Computed values

AlMo₂(BO₃)₃ (space group P3̄c1, no. 165) by DFT-HSE06 => magnetization M 0.0 μB/atom
TlAgZn2O4 (space group R-3m) by DFT-r2SCAN (remark: the crystal is unstable) => ΔE for loss of Zn as a solid 2.97 eV per Zn atom
tetragonal Pt₂MnGa by DFT-r2SCAN => modulus of rigidity 58 GPa, E-modulus 157 GPa
ZnNbF6 (space group P42/m) by DFT-r2SCAN => ΔE_f -2.9 eV/atom